Simulation summary

Task: estimate the r2SCAN meta-GGA result for tetragonal Fe2NiAu (P4/mmm).
Answer: field gradient Vzz (Au) -5.04 ×10²¹ V/m², field gradient's asymmetry (Au) 0.00, quadrupole coupling size (Au) 66.7 MHz and highest NQR line (Au) 33.4 MHz

Q: What does r2SCAN meta-GGA give for monoclinic MgPt2Zn6 (C2/m)?
A: The field gradient Vzz (Pt) is -8.81 ×10²¹ V/m² and the field gradient's asymmetry (Pt) is 0.27.

Task: estimate the r2SCAN meta-GGA result for orthorhombic CoNi2Pd6 (Fmmm).
Answer: field gradient Vzz (Co) 4.49 ×10²¹ V/m², field gradient's asymmetry (Co) 0.12, quadrupole coupling size (Co) 45.6 MHz, highest NQR line (Co) 9.76 MHz, field gradient Vzz (Ni) 6.68 ×10²¹ V/m² and field gradient's asymmetry (Ni) 0.04

Task: estimate the r2SCAN meta-GGA result for the 193Ir Mössbauer spectrum of PuIr4B4 (P42/n).
Answer: field gradient Vzz (Ir) -11.9 ×10²¹ V/m²

Task: estimate the r2SCAN meta-GGA result for AuZnSb2 (Cm).
Answer: field gradient Vzz (Au) -21.7 ×10²¹ V/m², field gradient's asymmetry (Au) 0.01, quadrupole coupling size (Au) 287 MHz and highest NQR line (Au) 144 MHz

Task: estimate the r2SCAN+rVV10 result for FrHgI3 (C2/m).
Answer: field gradient Vzz (Hg) -15.2 ×10²¹ V/m², field gradient's asymmetry (Hg) 0.91, quadrupole coupling size (Hg) 143 MHz and highest NQR line (Hg) 80.5 MHz

Task: estimate the r2SCAN meta-GGA result for monoclinic CeGeOS2 (P21/m).
Answer: field gradient Vzz (Ge) -6.10 ×10²¹ V/m², field gradient's asymmetry (Ge) 0.61, quadrupole coupling size (Ge) 28.9 MHz, highest NQR line (Ge) 4.67 MHz, field gradient Vzz (O) 0.75 ×10²¹ V/m² and field gradient's asymmetry (O) 0.70

Q: What does r2SCAN+rVV10 give for tetragonal Cs3Hg2Br5Cl2 (I4/mmm)?
A: The field gradient Vzz (Hg) is -5.44 ×10²¹ V/m², the field gradient's asymmetry (Hg) is 0.00, the quadrupole coupling size (Hg) is 50.9 MHz and the highest NQR line (Hg) is 25.5 MHz.

Task: estimate the r2SCAN meta-GGA result for orthorhombic Sr3Au2In9 (Immm).
Answer: field gradient Vzz (Au) -5.03 ×10²¹ V/m², field gradient's asymmetry (Au) 0.26, quadrupole coupling size (Au) 66.5 MHz and highest NQR line (Au) 33.6 MHz

Q: What does r2SCAN meta-GGA give for Y4IrPd3 (Pmm2)?
A: The field gradient Vzz (Ir) is -14.9 ×10²¹ V/m², the field gradient's asymmetry (Ir) is 0.18, the quadrupole coupling size (Ir) is 294 MHz and the highest NQR line (Ir) is 148 MHz.

Q: What does r2SCAN meta-GGA give for Sr2AgAu (P21/m)?
A: The field gradient Vzz (Au) is 12.7 ×10²¹ V/m², the field gradient's asymmetry (Au) is 0.49, the quadrupole coupling size (Au) is 168 MHz and the highest NQR line (Au) is 87.4 MHz.

Task: estimate the r2SCAN meta-GGA result for MoFe3Ir12 (P4/mmm).
Answer: field gradient Vzz (Mo) -0.23 ×10²¹ V/m², field gradient's asymmetry (Mo) 0.75, quadrupole coupling size (Mo) 0.124 MHz and highest NQR line (Mo) 0.034 MHz